Computed values

HSE06 (relaxed in HSE06) run on H_i defect in amorphous In-Ga-Zn oxide, cation ratio In:Ga:Zn = 1:3:2, structure 3, 168 atoms per cell, E_F = E_C, μ = ½E(H2) (remark: a learned potential made the glass; the activation energy is too high, to judge by measurements) finished: formation energy of the most stable site plus percolation barrier for migration, charge +1 = 0.85 eV
r2SCAN run on oxygen vacancy in amorphous In–Zn–O (In:Zn = 1:5), structure 1, 150 atoms per cell, E_F = E_C, μ = ½E(O2) (remark: a learned potential made the glass; not checked against measurements; corrected for the glass's own relaxation) finished: formation energy of the most stable site plus percolation barrier for migration, charge +2 = 2.72 eV
r2SCAN run on oxygen vacancy, amorphous InGaZnO4, 270 K/ps cooling, structure 8, 168 atoms per cell, E_F = E_C, μ = ½E(O2) (remark: a learned potential made the glass; not checked against measurements; corrected for the glass's own relaxation) finished: formation energy of the most stable site plus percolation barrier for migration, charge +2 = 3.43 eV
HSE06 run on an O vacancy in amorphous In-Ga-Zn oxide (In:Ga:Zn = 2:3:1), 174-atom sample no. 5, Fermi level at the conduction band minimum, against ½O2 (remark: a learned potential made the glass; not checked against measurements) finished: formation energy of the most stable site plus percolation barrier for migration, charge +2 = 3.58 eV
HISS run on H_i defect in amorphous In-Ga-Zn oxide, cation ratio In:Ga:Zn = 3:2:1, averaged over samples, E_F at the CBM, relative to ½H2 (remark: a learned potential made the glass; the activation energy is too high, to judge by measurements) finished: formation energy of the most stable site plus percolation barrier for migration, charge +1 = 0.52 eV
HISS run on O-vacancy defect in a-In-Ga-Zn-O of metal composition In:Ga:Zn = 2:1:1 (atomic), structure 3, 171 atoms per cell, E_F = E_C, μ = ½E(O2) (remark: a learned potential made the glass; not checked against measurements; the highest saddle's energy is only estimated) finished: formation energy of the most stable site plus percolation barrier for migration, charge +2 = 4.11 eV
HISS run on O-vacancy defect in a-In-Ga-Zn-O of metal composition In:Ga:Zn = 1:3:6 (atomic), structure 8, 154 atoms per cell, E_F = E_C, μ = ½E(O2) (remark: a learned potential made the glass; not checked against measurements) finished: formation energy of the most stable site plus percolation barrier for migration, charge +2 = 4.75 eV
HSE06 run on interstitial H in amorphous In-Sn oxide (In:Sn = 9:1), 153-atom sample no. 5, Fermi level at the conduction band minimum, against ½H2 (remark: a learned potential made the glass; the activation energy is too high, to judge by measurements) finished: formation energy of the most stable site plus percolation barrier for migration, charge +1 = -0.39 eV